HSE06 gives silicon substituting for gallium in monoclinic GaAlO3 in No. 12 a transition level above valence band (+1/0) of 5.14 eV and a transition level below conduction band (+1/0) of 0.05 eV.
r²SCAN predicts that L10 PtZn(001) surface (terminated by half a plane of Zn over Pt) has a surface energy of 1.76 J/m2.
HSE06 gives a pair made of gallium substituting for zirconium and germanium substituting for zirconium in monoclinic zirconia (remark: the host may rearrange around Ga_Zr–Ge_Zr(+1)) a transition level above valence band (+1/0) of 0.70 eV and a transition level below conduction band (+1/0) of 4.51 eV.
r²SCAN predicts that PrVGe3(10-10) surface in No. 194 (terminated by Ge over Pr) (remark: 4f moments left out) has a moment within spheres of topmost atoms (V) of 1.19 μB.